Computed values

ωB97X-D3(BJ) gives the post-reaction complex for the gas-phase ligand metathesis SiBr3CH3 + Al(CH3)3 → SiBr2(CH3)2 + Al(CH3)2Br (singlet state) a r(Al–Br) for the bond made in the reaction of 2.31 angstrom and a Mayer bond order for the aluminum–bromine bond established in the course of the reaction of 0.97.